{"compound": "Cs2SnGeI6", "space_group": "No. 8", "method": "r²SCAN+rVV10", "total magnetic moment per atom [Bohr magnetons per atom]": 0.00}
{"compound": "CaHgSn", "space_group": "No. 186", "method": "r²SCAN", "total magnetic moment per atom [Bohr magnetons per atom]": 0.00}
{"compound": "RbInBr2", "space_group": "No. 129", "method": "r²SCAN+rVV10", "total magnetic moment per atom [Bohr magnetons per atom]": 0.00}
{"compound": "iodine pentoxide (I2O5)", "space_group": "No. 60", "method": "r²SCAN+D4", "total magnetic moment per atom [Bohr magnetons per atom]": 0.00}
{"compound": "LiAgTa2O6", "space_group": "No. 146", "method": "r²SCAN+rVV10", "total magnetic moment per atom [Bohr magnetons per atom]": 0.00}
{"compound": "gallium antimonide (GaSb)", "method": "r²SCAN", "total magnetic moment per atom [Bohr magnetons per atom]": 0.00}
{"compound": "Ti3Pd2Si3", "space_group": "No. 63", "method": "r²SCAN", "total magnetic moment per atom [Bohr magnetons per atom]": 0.00}
{"compound": "CsGeVO4", "space_group": "No. 156", "method": "r²SCAN+rVV10", "total magnetic moment per atom [Bohr magnetons per atom]": 0.00}
{"compound": "K5Bi4", "space_group": "C2/m", "method": "r²SCAN+rVV10", "total magnetic moment per atom [Bohr magnetons per atom]": 0.00}
{"compound": "ReB2-type osmium diboride", "method": "r²SCAN", "total magnetic moment per atom [Bohr magnetons per atom]": 0.00}
{"compound": "hafnium monohydride (HfH)", "space_group": "No. 131", "method": "GGA-PBEsol", "total magnetic moment per atom [Bohr magnetons per atom]": 0.00}
{"compound": "RaSrPt2", "space_group": "No. 187", "method": "r²SCAN", "total magnetic moment per atom [Bohr magnetons per atom]": 0.00}
{"compound": "CsBaOs4P4", "space_group": "No. 123", "method": "r²SCAN", "total magnetic moment per atom [Bohr magnetons per atom]": 0.00}
{"compound": "TaTlP2", "space_group": "No. 140", "method": "r²SCAN+rVV10", "total magnetic moment per atom [Bohr magnetons per atom]": 0.00}
{"compound": "BaSn(PO4)2", "space_group": "C2/m", "method": "LDA", "total magnetic moment per atom [Bohr magnetons per atom]": 0.00}
{"compound": "RbAuF6", "space_group": "R-3", "method": "r²SCAN", "total magnetic moment per atom [Bohr magnetons per atom]": 0.00}
{"compound": "Sr2Au2O5", "space_group": "No. 84", "method": "r²SCAN", "total magnetic moment per atom [Bohr magnetons per atom]": 0.00}
{"compound": "Ni2SbTe2", "space_group": "No. 160", "method": "r²SCAN+rVV10", "total magnetic moment per atom [Bohr magnetons per atom]": 0.00}
{"compound": "CuAlSi2P4", "space_group": "I-4", "method": "HSE", "total magnetic moment per atom [Bohr magnetons per atom]": 0.00}
{"compound": "BaInSn", "space_group": "P63mc", "method": "HSE", "total magnetic moment per atom [Bohr magnetons per atom]": 0.00}
{"compound": "Ru2TaIn", "space_group": "Fm-3m", "method": "r²SCAN", "total magnetic moment per atom [Bohr magnetons per atom]": 0.00}
{"compound": "Cs2K2ZnSb2", "space_group": "No. 166", "method": "r²SCAN+rVV10", "total magnetic moment per atom [Bohr magnetons per atom]": 0.00}
{"compound": "SiB4P3", "space_group": "No. 215", "method": "r²SCAN", "total magnetic moment per atom [Bohr magnetons per atom]": 0.00}
{"compound": "Cu2TeS3", "space_group": "No. 9", "method": "r²SCAN+rVV10", "total magnetic moment per atom [Bohr magnetons per atom]": 0.00}
{"compound": "zinc zirconate (ZnZrO3)", "space_group": "No. 161", "method": "r²SCAN", "total magnetic moment per atom [Bohr magnetons per atom]": 0.00}
{"compound": "Mn2SbTe", "space_group": "No. 187", "method": "r²SCAN", "remark": "the magnetic order is undecided", "total magnetic moment per atom [Bohr magnetons per atom]": 0.00}
{"compound": "BaGa2Si2O8", "space_group": "No. 15", "method": "r²SCAN", "total magnetic moment per atom [Bohr magnetons per atom]": 0.00}
{"compound": "Cs2LiNbO4", "space_group": "No. 36", "method": "r²SCAN+rVV10", "total magnetic moment per atom [Bohr magnetons per atom]": 0.00}
{"compound": "RbLiO", "space_group": "P4/nmm", "method": "r²SCAN", "total magnetic moment per atom [Bohr magnetons per atom]": 0.00}
{"compound": "Ca2HgN", "space_group": "P63/mmc", "method": "r²SCAN+rVV10", "total magnetic moment per atom [Bohr magnetons per atom]": 0.00}
{"compound": "Zn2(TeO3)Br2", "space_group": "No. 56", "method": "r²SCAN+rVV10", "total magnetic moment per atom [Bohr magnetons per atom]": 0.00}
{"compound": "Cs2Sn2O3", "space_group": "No. 15", "method": "r²SCAN+rVV10", "total magnetic moment per atom [Bohr magnetons per atom]": 0.00}